Calculated properties

Pm-3m BaMoO3(110) on Pnma SrHfO3(001), fit 3
functional: r²SCAN+rVV10
shortest distance across: 2.06 Å
interface dipole: -0.0716 eV

film of 3C-Ag(111) on cubic BAs(111)B, lattice match 2
functional: r²SCAN+rVV10
shortest distance across: 2.52 Å
interface dipole: -1.27 eV

film of face-centered cubic Au(111) on 4H-CdBr2(0001) [4H polytype]
functional: r²SCAN+rVV10
shortest distance across: 3.21 Å
interface dipole: 0.587 eV

film of hexagonal NiSb(0001) on trigonal La2O3(0001)
functional: r²SCAN+rVV10
shortest distance across: 1.88 Å
interface dipole: 1.75 eV